{"formula": "LaAg2Au2", "sg": "Immm", "xc": "vdW-DF-C09", "density of states within about 0.4 eV of the Fermi energy [states/eV per atom]": 0.403, "highest zone-center phonon frequency of the computed cell [1/cm]": 216.6}
{"formula": "Li2MgPbSe4", "sg": "I-4, tetragonal", "xc": "SevenNet-l3i5 (machine-learned potential)", "arithmetic mean of the Voigt and Reuss shear moduli [GPa]": 10.80, "Hill Young's modulus EH [GPa]": 28.59, "elastic tensor component C11 [GPa]": 36.90, "elastic tensor component C12 [GPa]": 20.70, "elastic tensor component C13 [GPa]": 23.17, "elastic tensor component C33 [GPa]": 35.57}